Compound  Symmetry  Theory  Remark  Formation energy per atom [eV per atom]
In$_{2}$Ga$_{2}$SeS$_{3}$  Pm  DFT (r2SCAN)  -  -0.60
AuAlSe$_{2}$  I$\bar{4}$2d  PBEsol+D4  -  -0.38
BaMgAu$_{2}$Al$_{2}$  P$\bar{3}$m1  r2SCAN+SOC  -  -0.65
InGaBP$_{3}$  Cm  DFT (LDA)  doubtful: it includes the strain energy of another functional's geometry  -0.19
Ti$_{3}$C  Cmmm  hybrid DFT (HSE06)  -  -0.50
Rb$_{3}$Na$_{2}$I$_{5}$  Immm  MACE-MPA-0 (machine-learned potential)  -  -1.50
Pd$_{2}$Cu$_{3}$  C2/m  hybrid DFT (HSE06)  -  -0.18
Nb4AuGaC2  P-6m2  PET-MAD-S 1.6 (machine-learned potential)  -  -0.56
MnCo$_{4}$Tl$_{2}$In  Pmmm  DFT (r2SCAN)  doubtful  0.36
InAl$_{2}$BSb$_{4}$  R3m  LAK  doubtful: it includes the strain energy of another functional's geometry  0.07
BaCaHgF$_{6}$  Imm2  TM  -  -3.16
Pt$_{3}$TeS$_{2}$Se$_{3}$  P3m1  r2SCAN+D3(BJ)  -  -0.43
Nb$_{2}$V$_{4}$N$_{3}$  C2  hybrid DFT (HSE06)  -  -1.01
CaPbC$_{4}$N$_{4}$S$_{4}$  C2  hybrid DFT (HSE06)  -  -0.15
Ga$_{3}$NP$_{2}$  Imm2  MACE-MPA-0 (machine-learned potential)  -  -0.32
orthorhombic ruthenium diboride  -  MS-B86bl  -  -0.27
LaScPtSi$_{2}$  I$\bar{4}$m2  r2SCAN-L  doubtful: it includes the strain energy of another functional's geometry  -0.99
SrPbS$_{2}$  R$\bar{3}$m  DFT (PBEsol)  -  -1.36
CrVO4-type indium phosphate  -  optB86b-vdW  doubtful: it relaxed to a cell whose proportions differ from the given one's by over 8%  -2.12
MgGe$_{4}$Se$_{5}$  C2/m  DFT (r2SCAN)  -  -0.38
Hf$_{2}$TiNi  P4mm  DFT (PBEsol)  -  -0.20
Cu$_{3}$AsSe$_{3}$S  R3m  hybrid DFT (HSE06)  -  -0.23
TaBTe  R$\bar{3}$m  RPA@r2SCAN  -  -0.54
Mo$_{6}$GaSb  Pm$\bar{3}$  PET-OMat-S (machine-learned potential)  -  -0.03